| Compound | Symmetry | Case | Method | Remark | 50% accumulation frequency of the lattice thermal conductivity [THz] | Phonon MFP Λ at κ_cum/κ_L = 50% [nm] |
|---|---|---|---|---|---|---|
| magnesium oxide | #225 | As replacing O (As_O), -1 charge state, 1 × 10²⁰ defects per cm³, at 300 K within the relaxation time approximation, excluding scattering by free carriers | PBEsol (partly with r2SCAN force constants) + T-matrix and Boltzmann transport | the same calculation in r2SCAN missed its lab check on dopants that give free carriers; the defect's scattering is probably a little low | 5.4 | 28 |
| β-silicon carbide | - | Pd replacing C (Pd_C), +2 charge state, 1 × 10²⁰ defects per cm³, at 300 K within the relaxation time approximation, excluding scattering by free carriers | r2SCAN + T-matrix and Boltzmann transport | this method missed its lab check on dopants that give free carriers; the defect's scattering is probably a little low; may not be converged in the phonon mesh | 4.7 | 270 |
| c-boron nitride | - | Sb replacing B (Sb_B), uncharged defects at 1E20/cm3, 300 K, relaxation-time approx. | r2SCAN + T-matrix and Boltzmann transport | this method missed its lab check | 11 | 54 |
| beta-Ga2O3 | C2/m | F on O's site, threefold (two octahedral Ga neighbors) O site, charge +1, no free-carrier scattering, 1e20 defects/cm³, 300 K, relaxation-time approximation | PBEsol (partly with r2SCAN force constants) + T-matrix and Boltzmann transport | the same calculation in r2SCAN missed its lab check on dopants that give free carriers; the defect's scattering is probably a little low | 2.1 | 78 |
| bixbyite indium(III) oxide | #206 | Ga replacing In (Ga_In), In site with S6 symmetry, neutral charge state, defect concentration 1×10²⁰ cm⁻³, T = 300 K, RTA | HSE06 (partly with r2SCAN force constants) + T-matrix and Boltzmann transport | the same calculation in r2SCAN missed its lab check | 1.6 | 120 |
| wurtzite aluminum nitride | #186 | Zn replacing Al (Zn_Al), -1 charge state, 1 × 10²⁰ defects per cm³, at 300 K within the relaxation time approximation, excluding scattering by free carriers | HSE06 (partly with r2SCAN force constants) + T-matrix and Boltzmann transport | the same calculation in r2SCAN missed its lab check on dopants that give free carriers; the defect's scattering is probably a little low | 3.3 | 410 |
| C | Fd-3m | interstitial F, charge +1, no free-carrier scattering, 1e20 defects/cm³, 300 K, relaxation-time approximation | PBEsol (partly with r2SCAN force constants) + T-matrix and Boltzmann transport | the same calculation in r2SCAN missed its lab check on dopants that give free carriers; from a small supercell, whose images affect the defect strongly; rough, as an atom is too loosely held to be harmonic | 7.2 | 1100 |
| indium gallium zinc oxide | #160 | Ta replacing Ga (Ta_Ga), ordered model, q = +2, n_def = 1×10²⁰ cm⁻³, T = 300 K, BTE-RTA without phonon-carrier scattering | r2SCAN + T-matrix and Boltzmann transport | this method missed its lab check on dopants that give free carriers; the defect's scattering is probably a little low; the real, disordered material conducts heat much less well | 1.4 | 230 |
| silicon-I | - | C at a substitutional site (C_Si), uncharged defects at 1E20/cm3, 300 K, relaxation-time approx. | r2SCAN + T-matrix and Boltzmann transport | this method missed its lab check | 2.0 | 1100 |
| ZB indium phosphide | - | Sn replacing P (Sn_P), -1 charge state, 1 × 10²⁰ defects per cm³, at 300 K within the relaxation time approximation, excluding scattering by free carriers | PBEsol (partly with r2SCAN force constants) + T-matrix and Boltzmann transport | the same calculation in r2SCAN missed its lab check on dopants that give free carriers; the defect's scattering is probably a little low | 1.1 | 270 |
| zinc blende indium arsenide | - | Zr replacing In (Zr_In), +1 charge state, 1 × 10²⁰ defects per cm³, at 300 K within the relaxation time approximation, excluding scattering by free carriers | HSE06 (partly with r2SCAN force constants) + T-matrix and Boltzmann transport | the same calculation in r2SCAN missed its lab check on dopants that give free carriers; the defect's scattering is probably a little low | 1.0 | 340 |
| sapphire (aluminum oxide) | - | vanadium replacing Al, charge state -1, 3 unpaired electrons, free-carrier scattering neglected, defect concentration 1 × 10²⁰ cm⁻³, T = 300 K, RTA | HSE06 (partly with r2SCAN force constants) + T-matrix and Boltzmann transport | the same calculation in r2SCAN missed its lab check on dopants that give free carriers; the defect's scattering is probably a little low; leaves out scattering by the defect's spin or reorientation | 4.5 | 57 |
| ZB GaAs | - | Br on As's site, charge +2, no free-carrier scattering, 1e20 defects/cm³, 300 K, relaxation-time approximation | HSE06 (partly with r2SCAN force constants) + T-matrix and Boltzmann transport | the same calculation in r2SCAN missed its lab check on dopants that give free carriers; the defect's scattering is probably a little low | 1.4 | 260 |
| c-boron phosphide | - | S replacing P (S_P), +1 charge state, 1 × 10²⁰ defects per cm³, at 300 K within the relaxation time approximation, excluding scattering by free carriers | PBEsol (partly with r2SCAN force constants) + T-matrix and Boltzmann transport | the same calculation in r2SCAN missed its lab check on dopants that give free carriers | 5.3 | 680 |
| wurtzite GaN | P63mc | Mo on Ga's site, charge +3, no free-carrier scattering, 1e20 defects/cm³, 300 K, relaxation-time approximation | PBEsol (partly with r2SCAN force constants) + T-matrix and Boltzmann transport | the same calculation in r2SCAN missed its lab check on dopants that give free carriers; the defect's scattering is probably a little low; from a small supercell, whose images affect the defect strongly | 2.0 | 920 |
| cubic gallium antimonide | - | Ge replacing Ga (Ge_Ga), +1 charge state, 1 × 10²⁰ defects per cm³, at 300 K within the relaxation time approximation, excluding scattering by free carriers | HSE06 (partly with r2SCAN force constants) + T-matrix and Boltzmann transport | the same calculation in r2SCAN missed its lab check on dopants that give free carriers; the defect's scattering is probably a little low; the change in the bonds probably reaches beyond the atoms calculated | 1.2 | 660 |